DFT results

- GeTe, selenium atom occupying a tellurium lattice site in a sheet, with 25% selenium: hybrid DFT (HSE06) (remark: doubtful) ionization energy 5.90 eV
- HgMgS₂ (Pmc2₁), neutral vacant sulfur site (site 2 of 2), periodic cell with 32 atoms: hybrid DFT (HSE06) calculated largest eigenvalue gap in the neighborhood of the Fermi level 2.584 eV, calculated E_LUMO − E_HOMO 2.584 eV